Calculated properties

crystal, system, theory, remark, quadrupole interaction constant C_Q of the ⁷¹Ga nucleus [MHz], EFG asymmetry parameter η
amorphous phase of InGaZnO4 (270 K/ps quench), "Ga atom (bonded to 4 O; 3.87 Å from the defect) at an O vacancy holding one H (charge +1; as H on metal; the missing O was bonded to 1 In and 2 Ga; nearest metals Ga at 1.8 Å, Ga at 2.0 Å, In at 2.5 Å, In at 3.2 Å and Zn at 3.2 Å)", DFT (r2SCAN), such values missed their lab check; a learned potential made the glass; includes a lasting rearrangement of the glass, 17.5, 0.87